Computed values

Task: estimate the r2SCAN result for substitutional Pt on the Al sublattice paired with a single Al vacancy in PtAl$_{2}$ (Fm$\bar{3}$m) (remark: this method missed its lab check on diffusion in compounds; its lowest form is 2 × Al vacancy plus Pt interstitial).
Answer: effective formation energy at 300 °C and exact stoichiometry 3.96 eV

Q: What does PBEsol give for V_NiV_Al in Ni$_{2}$Al$_{3}$ (P$\bar{3}$m1) (remark: the same calculation in r2SCAN missed its lab check on diffusion in compounds)?
A: The effective formation energy at 300 °C and exact stoichiometry is 3.10 eV.

Q: What does r2SCAN give for the Si vacancy on Si-terminated B20 RhSi(110) (ideal cut, lowest-energy termination) (remark: not checked against measurements)?
A: The ΔE$_{f}$^eff vs. stoichiometric bulk at 300 °C is 0.65 eV.

Q: What does PBEsol give for V_Ni at the Si-terminated (011) surface of MnP-type NiSi (most stable termination, unreconstructed) (remark: not checked against measurements)?
A: The ΔE$_{f}$^eff vs. stoichiometric bulk at 300 °C is 0.75 eV.

Q: What does PBEsol give for Mo vacancy in Mo3Al (Pm-3n) (remark: the same calculation in r2SCAN missed its lab check on diffusion in compounds)?
A: The effective formation energy at 300 °C and exact stoichiometry is 3.26 eV.

Task: estimate the r2SCAN result for the Cu adatom on the mixed Al–Cu termination of C2/m CuAl(001) (ideal truncation of the bulk, most favorable termination, lattice angle β = 125°) (remark: not checked against measurements).
Answer: ΔE$_{f}$^eff vs. stoichiometric bulk at 300 °C 0.94 eV

Task: estimate the PBEsol result for the platinum adatom on the silicon-terminated (110) face of Pt$_{2}$Si in the I4/mmm structure (most stable termination, unreconstructed) (remark: not checked against measurements).
Answer: ΔE$_{f}$^eff vs. stoichiometric bulk at 300 °C 0.82 eV

Task: estimate the RPBE result for the Zr vacancy on Si-terminated C49 ZrSi2(130) (ideal cut, lowest-energy termination) (remark: not checked against measurements; its lowest form is Si vacancy plus Zr vacancy plus Si adatom; a lower form of the defect may exist; this ideal face wouldn't be stable in equilibrium).
Answer: ΔE$_{f}$^eff vs. stoichiometric bulk at 300 °C 0.32 eV

Q: What does r2SCAN give for the Au adatom on Al-terminated P21/m AuAl(001) (ideal cut, lowest-energy termination, cell with β = 92°) (remark: not checked against measurements; its lowest form is Al vacancy plus Al adatom plus Au adatom; this ideal face wouldn't be stable in equilibrium)?
A: The ΔE$_{f}$^eff vs. stoichiometric bulk at 300 °C is 0.33 eV.

Task: estimate the r2SCAN result for the Ta vacancy on Si/Ta-terminated CuAl2-type Ta2Si(110) (ideal cut, lowest-energy termination) (remark: not checked against measurements; this ideal face wouldn't be stable in equilibrium).
Answer: ΔE$_{f}$^eff vs. stoichiometric bulk at 300 °C 0.11 eV

Task: estimate the PBEsol result for the Si self-interstitial in LaSi$_{2}$ (I4$_{1}$/amd) (remark: not checked against measurements).
Answer: effective formation energy at 300 °C and exact stoichiometry 2.29 eV

Task: estimate the PBEsol result for substitutional Si on the Y sublattice paired with a single Y vacancy in YSi (Cmcm) (remark: the same calculation in r2SCAN missed its lab check on diffusion in compounds).
Answer: effective formation energy at 300 °C and exact stoichiometry 4.49 eV

Task: estimate the PBEsol result for the Al vacancy on Al-terminated L12 Al3Sc(110) (ideal cut, lowest-energy termination) (remark: not checked against measurements).
Answer: ΔE$_{f}$^eff vs. stoichiometric bulk at 300 °C 0.42 eV

Q: What does r2SCAN give for the Si self-interstitial in Rh$_{2}$Si (Pnma) (remark: not checked against measurements)?
A: The effective formation energy at 300 °C and exact stoichiometry is 3.98 eV.

Q: What does r2SCAN give for the Lu adatom on Al/Lu-terminated L12 Al3Lu(100) (ideal cut, lowest-energy termination) (remark: not checked against measurements; uses lower magnetic states in which it wasn't relaxed)?
A: The ΔE$_{f}$^eff vs. stoichiometric bulk at 300 °C is 2.92 eV.

Q: What does r2SCAN give for the Ni adatom on Ni/Si-terminated δ-Ni2Si(001) (most stable termination, unreconstructed) (remark: not checked against measurements; this ideal face wouldn't be stable in equilibrium)?
A: The ΔE$_{f}$^eff vs. stoichiometric bulk at 300 °C is -0.16 eV.